Simulation summary

1. ZnSb₂ (P3̄m1, No. 164), in the CdSb₂ lattice: LDA DOS within ~0.2 eV of E_F 0.411 states/eV per atom, average band velocity magnitude at E_F 8.459 10⁵ m/s
2. FeCo₂Ni₂ (R3m, No. 160), (0001) biaxial strain, ε = -0.75%: r²SCAN DOS within ~0.2 eV of E_F 0.958 states/eV per atom, DOS spin polarization near E_F -73.09 %, max. atomic spin moment m_s 2.726 Bohr magnetons
3. TiNbInC (P3̄m1, No. 164), in the HfNbInC lattice: OFR2 DOS within ~0.2 eV of E_F 0.357 states/eV per atom
4. Ba2Pd4AuBi3 (P-4m2), on the lattice of Ba2Pd4AuSb3: HSE06 DOS within ~0.2 eV of E_F 0.376 states/eV per atom
5. Co₄Au₅ (I4/mmm, No. 139): r²SCAN DOS within ~0.2 eV of E_F 0.645 states/eV per atom, max. atomic spin moment m_s 2.013 Bohr magnetons
6. MnCo₄Al₅ (P4/mmm, No. 123): r²SCAN (remark: doubtful) DOS within ~0.2 eV of E_F 0.336 states/eV per atom, DOS spin polarization near E_F -14.11 %, max. atomic spin moment m_s 2.422 Bohr magnetons
7. SrNiAgSi (R3m, No. 160): rSCAN DOS within ~0.2 eV of E_F 0.450 states/eV per atom, average band velocity magnitude at E_F 5.839 10⁵ m/s
8. Y₂Zr₂Rh₃ (R3̄m, No. 166), (0001) biaxial strain, ε = +0.5%: PBEsol DOS within ~0.2 eV of E_F 0.679 states/eV per atom, strain energy 0.341 meV per atom, ⟨σ_∥⟩ (tension positive) 0.647 GPa
9. Zr₂TiCu₃ (P4/mmm, No. 123): optPBE-vdW DOS within ~0.2 eV of E_F 1.309 states/eV per atom, DOS spin polarization near E_F 0.10 %, max. atomic spin moment m_s 0.291 Bohr magnetons
10. KMnBr6 (R-3), on the lattice of KReBr6: PBEsol DOS within ~0.2 eV of E_F 0.928 states/eV per atom, DOS spin polarization near E_F -4.98 %, max. atomic spin moment m_s 2.907 Bohr magnetons
11. Ru₇Al (Fm3̄m, No. 225), +6.75% [110]/[001] shear strain: N12 (remark: doubtful) DOS within ~0.2 eV of E_F 1.176 states/eV per atom, strain energy 33.82 meV per atom
12. V₂CoNi₂Si₄ (P3m1, No. 156): PBEsol DOS within ~0.2 eV of E_F 0.586 states/eV per atom, DOS spin polarization near E_F 52.84 %, Hill-averaged shear modulus G_H 67.19 GPa, modulus of elasticity (Hill average) 179.1 GPa, C11 258.2 GPa, C12 144.8 GPa
13. TaCu2 (Fd-3m): WC DOS within ~0.2 eV of E_F 1.764 states/eV per atom
14. Pb2HgSnTeSe3 (Pm), at 1.5 GPa: SCAN DOS within ~0.2 eV of E_F 0.153 states/eV per atom
15. TiNi2Al5 (Cm): r²SCAN DOS within ~0.2 eV of E_F 0.416 states/eV per atom
16. Ni₃Cu₃Ga₂ (Pmmm, No. 47), (010) biaxial strain, ε = +3%: AM05 DOS within ~0.2 eV of E_F 0.315 states/eV per atom
17. Sc₂PtCu₂ (I4/mmm, No. 139), under uniaxial strain of -2.4% in the [110] direction: PBEsol DOS within ~0.2 eV of E_F 0.387 states/eV per atom, strain energy 5.468 meV per atom, axial stress under uniaxial loading (tensile positive) -4.631 GPa
18. VSnSe4 (C2/m): N12 DOS within ~0.2 eV of E_F 0.650 states/eV per atom, DOS spin polarization near E_F 25.00 %, max. atomic spin moment m_s 0.640 Bohr magnetons
19. Ga₅N₄P (I4̄m2, No. 119), (001) biaxial strain, ε = +1%: r²SCAN DOS within ~0.2 eV of E_F 0.032 states/eV per atom, strain energy 1.689 meV per atom, ⟨σ_∥⟩ (tension positive) 2.154 GPa
20. Ag₅Al₂ (I4/mmm, No. 139): optB88-vdW DOS within ~0.2 eV of E_F 0.242 states/eV per atom
21. YSc2Au3 (P4/mmm): LAK DOS within ~0.2 eV of E_F 0.611 states/eV per atom
22. Ti3Fe2Pd (P4/mmm), +1% biaxial strain in the (001) plane: PBEsol DOS within ~0.2 eV of E_F 0.767 states/eV per atom, strain energy 2.534 meV per atom, ⟨σ_∥⟩ (tension positive) 2.675 GPa
23. Pt₄Au₃ (R3, No. 146), in the Pt₄Cu₃ lattice: LDA DOS within ~0.2 eV of E_F 0.795 states/eV per atom
24. Sc₄NiPt₂Cu (R3̄m, No. 166): r²SCAN DOS within ~0.2 eV of E_F 0.595 states/eV per atom